formula  case  functional  remark  indium-115 quadrupolar coupling C_Q [MHz]  quadrupolar asymmetry parameter ηQ
amorphous InGaZnO4 (cooled at 270 K/ps)  In atom (bonded to 5 O; to 6 O without the defect; 2.97 Å from the defect) at an O vacancy (charge +2; the missing O was bonded to 2 In, 1 Ga and 1 Zn; nearest metals In at 2.3 Å, Zn at 2.5 Å, In at 3.0 Å, Ga at 3.3 Å and Ga at 3.4 Å)  r2SCAN  such values missed their lab check, which had only other elements; a learned potential made the glass; includes a lasting rearrangement of the glass  -134  0.64